Task: estimate the HSE06 result for oxygen vacancy (V_O) in amorphous InGaZnO<sub>4</sub> quenched at 3 K/ps (sample #7, 168 atoms) (remark: a learned potential made the glass; not checked against measurements).
Answer: long-range diffusion barrier relative to the most stable site, q = +2 1.35 eV

Task: estimate the HSE06 (relaxed in HSE06) result for interstitial H in amorphous In-Ga-Zn oxide (In:Ga:Zn = 2:3:1) (174-atom sample no. 8) (remark: a learned potential made the glass; the activation energy is too high, to judge by measurements).
Answer: long-range diffusion barrier relative to the most stable site, q = +1 1.42 eV

Task: estimate the HISS result for an O vacancy in amorphous In-Ga-Zn oxide (In:Ga:Zn = 2:1:3) (mean over samples) (remark: a learned potential made the glass; not checked against measurements).
Answer: long-range diffusion barrier relative to the most stable site, q = +2 1.58 eV

Q: What does HSE06 (relaxed in HSE06) give for interstitial H in amorphous In-Zn oxide (In:Zn = 2:1) (168-atom sample no. 2) (remark: a learned potential made the glass; the activation energy is too high, to judge by measurements)?
A: The long-range diffusion barrier relative to the most stable site, q = +1 is 1.36 eV.

Q: What does DD-PBE0 give for interstitial H in non-crystalline In-Zn oxide of metal ratio In:Zn = 5:1 (sample #5, 174 atoms) (remark: a learned potential made the glass; the activation energy is too high, to judge by measurements)?
A: The long-range diffusion barrier relative to the most stable site, q = +1 is 1.43 eV.

Task: estimate the HISS result for an O vacancy in amorphous Ga-Zn oxide (Ga:Zn = 1:1) (162-atom sample no. 8) (remark: a learned potential made the glass; not checked against measurements).
Answer: long-range diffusion barrier relative to the most stable site, q = +2 2.58 eV

Task: estimate the HSE06 result for O-site vacancy in 1:2 In:Zn amorphous oxide (cation atomic ratio) (sample #5, 156 atoms) (remark: a learned potential made the glass; not checked against measurements; the highest saddle's energy is only estimated).
Answer: long-range diffusion barrier relative to the most stable site, q = +2 1.11 eV

Q: What does r2SCAN give for O-site vacancy in 1:3 In:Zn amorphous oxide (cation atomic ratio) (sample #2, 153 atoms) (remark: a learned potential made the glass; not checked against measurements)?
A: The long-range diffusion barrier relative to the most stable site, q = +2 is 1.44 eV.

Task: estimate the HSE06 (relaxed in HSE06) result for V_O in a-In-Ga-Zn-O (In:Ga:Zn = 1:1:4) (sample #1, 156 atoms) (remark: a learned potential made the glass; not checked against measurements; the highest saddle's energy is only estimated).
Answer: long-range diffusion barrier relative to the most stable site, q = +2 1.66 eV

Task: estimate the HSE06 result for H interstitial in amorphous In-Ga-Zn-O (In:Ga:Zn = 2:1:2) (sample #3, 161 atoms) (remark: a learned potential made the glass; the activation energy is too high, to judge by measurements).
Answer: long-range diffusion barrier relative to the most stable site, q = +1 1.15 eV

Q: What does HSE06 give for an O vacancy in amorphous In-Ga-Zn oxide (In:Ga:Zn = 1:3:2) (168-atom sample no. 2) (remark: a learned potential made the glass; not checked against measurements)?
A: The long-range diffusion barrier relative to the most stable site, q = +2 is 1.95 eV.

Task: estimate the HSE06 (relaxed in HSE06) result for V_O in a-In-Ga-Zn-O (In:Ga:Zn = 4:1:1) (sample #7, 174 atoms) (remark: a learned potential made the glass; not checked against measurements; the highest saddle's energy is only estimated).
Answer: long-range diffusion barrier relative to the most stable site, q = +2 1.43 eV